r²SCAN run on Zr12CuIn3 in P4/mmm finished: nearest neighbours (Zr–Cu) = 3.03 Å, nearest neighbours (Zr–Zr) = 3.03 Å, nearest neighbours (Zr–In) = 3.14 Å
r²SCAN+U run on MnNpO4(OH)2 in P-1 finished: nearest neighbours (O–H) = 0.97 Å, nearest neighbours (Np–O) = 1.83 Å, nearest neighbours (Mn–O) = 1.90 Å
r²SCAN+rVV10 run on SrNiSb in C2/m finished: nearest neighbours (Ni–Sb) = 2.47 Å, nearest neighbours (Sr–Ni) = 2.95 Å
r²SCAN+U run on CrTa2O6 in C2/m finished: nearest neighbours (Ta–O) = 1.81 Å, nearest neighbours (Cr–O) = 2.02 Å